First-principles data

With MS1, we obtain for a 2D sheet of TiCl2 (titanium chloride) (Fmm2) (2-layer) a theoretical electronic band gap of 0.98 eV. With r²SCAN, we obtain for the point defect Ge(Si)^{×} (site 5 of 10) in SnGeSi10 (P3m1) (calculated in a cell of 48 atoms) a mean outward relaxation of the nearest neighbours around the defect of 0.030 Å and a maximum displacement of a host atom from its unrelaxed position of 0.034 Å. Calculations on Al substituting for Cu in CuPN2 (I-42d) (1 in 8) with HSE yield a theoretical max. energy gap near EF of 2.054 eV and a theoretical gap between the highest occupied and lowest unoccupied levels of 0.000 eV. With r2SCAN+rVV10, we obtain for a (110)-oriented surface of LaYNi2Ge4 (lanthanum yttrium nickel germanide) (Amm2) (t_film = 4.4 Å) (remark: doubtful: it includes the strain energy of another functional's geometry) a surface energy γ of 1.48 J/m². With GGA-PBEsol, we obtain for a neutral Ge vacancy (site 1 of 4) in RhNi3Ge4 (Pm) (32-atom cell) an average DOS within approximately ±0.4 eV of the Fermi level of 0.412 states/eV per atom. Calculations on the point defect Va(Ag)^{×} (site 1 of 2) in Ag2MnAlS4 (silver manganese aluminum sulfide) (I-4) (32-atom supercell, referenced to the pure elements) with HSE (remark: doubtful: it includes the strain energy of another functional's geometry) yield a defect formation energy of 1.79 eV. With vdW-DF3-opt1, we obtain for the point defect Cl(Te) in Cu2ZnAlTe4 (copper zinc aluminum telluride) (I-42m) (1/16 substitution) an average DOS within approximately ±0.4 eV of the Fermi level of 0.390 states/eV per atom. With GGA-PBEsol, we obtain for the point defect Va(O)^{×} (site 4 of 8) in ordered W0.75Mo0.25O2 (Cm) (calculated in a cell of 36 atoms) an average DOS within approximately ±0.4 eV of the Fermi level of 0.311 states/eV per atom. Calculations on a (010)-oriented surface of ZnGePAs (Cc) (t_film = 7.8 Å) with r²SCAN yield a theoretical electronic band gap of 0.79 eV. With HSE, we obtain for a neutral Al vacancy in Y2ScAlN4 (I-4) (40-atom cell) a theoretical max. energy gap near EF of 2.066 eV, a theoretical gap between the highest occupied and lowest unoccupied levels of 0.565 eV, a total spin moment ms of the cell of 3 μB and a largest atomic spin magnetic moment of 0.559 μB. Calculations on the point defect Sc(Sr) in Sr3MoO6 (strontium molybdenum oxide) (R-3) (1/12 substitution) with HSE yield a unit cell dimension a of 9.736 Å, a cell parameter along the c axis of 11.34 Å, a mean dopant-site bond length (CN = 6) of 2.307 Å and a ΔV/V (per-atom volumes) of -1.558 %. With r²SCAN, we obtain for Bi3SbS6 (Cmc2_1) a volume per atom of 27.0 A^3/atom. With r²SCAN, we obtain for SrCaYAgSe4 (P2/m) an electron band mass of 0.45 m0. With GGA-PBEsol, we obtain for a (010)-oriented surface of AgHg2InS4 (silver mercury indium sulfide) (Cm) (t_film = 10.3 Å) a theoretical Eg^dir of 0.885 eV. Calculations on the point defect Pb(Ti)^{×} in Ba3Ti2PbO9 (barium titanium lead oxide) (P-3m1) (calculated in a cell of 30 atoms) with AM05 yield a theoretical max. energy gap near EF of 1.674 eV and a theoretical gap between the highest occupied and lowest unoccupied levels of 1.674 eV. With r²SCAN, we obtain for a (11-20)-oriented surface of intermetallic Ba2Au6ZnGa (R-3m) (t_film = 10.3 Å) a work function of 4.00 eV. Calculations on a (110)-oriented surface of MnSn4Te5 (manganese tin telluride) (I4) (t_film = 6.9 Å) with r2SCAN+rVV10 (remark: not the ground state) yield a magnetic moment per atom of 0.50 Bohr magnetons per atom. With rev-vdW-DF2, we obtain for a (11-20)-oriented surface of CsRbPtC2 (cesium rubidium platinum carbide) (P3m1) (t_film = 11.0 Å) a conduction band minimum below the vacuum level of 1.65 eV. With GGA-PBEsol, we obtain for the point defect Va(Ge)^{×} (next to 1 S, 3 Se and 2 Te) in ordered GeS0.4Se0.4Te0.2 (Cm) (calculated in a cell of 30 atoms) a mean outward relaxation of the nearest neighbours around the defect of 0.003 Å and a maximum displacement of a host atom from its unrelaxed position of 0.271 Å. Calculations on Ge substituting for As in RbK2Cu3As2 (R-3m) (1 in 8) with GGA-PBEsol (remark: doubtful) yield a total spin moment ms of the cell of 0.400 μB and a largest atomic spin magnetic moment of 0.063 μB. With r2SCAN+D3(BJ), we obtain for the point defect I(Se) (site 6 of 8) in TiVSn2Se8 (titanium vanadium tin selenide) (P1) (1/16 substitution) (remark: doubtful) a substitution energy E_sub of -0.76 eV. Calculations on intermetallic YHfPt4Ga2 (P-6m2) with HSE (remark: doubtful: it includes the strain energy of another functional's geometry) yield a formation energy from the elements of -1.19 eV atom⁻¹. Calculations on CaZnS2 (calcium zinc sulfide) (Pmmn) with WC yield an electron band mass of 0.46 m0. Calculations on the point defect Se(S) in HfZrCS (P-3m1) (1/8 substitution) with HSE yield a substitution energy E_sub of 0.73 eV.